First-principles data

formula & space group & system & method & remark & result \\
\hline
gaseous YCl2(NiPr2) & - & name: dichloro(diisopropylamido)yttrium & r2SCAN-D4//ωB97X-D3(BJ) & not checked against measurements & vertical ionization potential 7.71 eV; adiabatic IP 7.32 eV; adiabatic electron affinity including structural rearrangement of the anion 0.96 eV; VDE of the rearranged anion 1.27 eV \\
Si & Fd$\bar{3}$m, no. 227 & substitutional Re on the Si site at the 90° Shockley partial dislocation, Burgers vector 1/6⟨112⟩, line along ⟨110⟩, glide plane (111), core structure: glide set, with the single-period reconstruction, one defect per 15.4 Å of line & r2SCAN & - & nearest-neighbor distance of Re in bulk, q = -1 2.34 Å; Löwdin atomic charge on Re in the bulk (q = -1) 0.06 e \\
HfO$_{4}$Zr & Cmmm, no. 65 & selenium-on-oxygen substitution (Se$_{\mathrm{O}}$), 4j site coordinated to 2 Hf and 1 Zr atoms, average bond length 2.10 Å & r2SCAN with HSE06 band edges & an unsure finite-size correction & zero-phonon line (ZPL) for electron capture at q = +6 3.52 eV; d$_{FC}$ (electron capture, initial charge state +6) 2.30 eV; average phonon energy for electron capture in charge state +6 45 meV; Huang–Rhys factor (lower bound) for electron capture in the +6 charge state 51.1; configuration-coordinate crossing-point barrier for electron capture by the +6 charge state 0.16 eV; emission bandwidth at 300 K for electron capture by a center of charge +6 0.90 eV \\
Si absorbed interstitially just under the Al-terminated Al$_{3}$Ti(110) surface & - & Si areal density 1.4 nm⁻², energetically preferred site between 2.15 and 5 Å deep & rev-vdW-DF2 & this method missed its lab check on pure metals; metastable, as a structure with a displaced host atom lies over 1 eV lower & absorption energy (Si taken from solid Si, negative if exothermic) 1.38 eV \\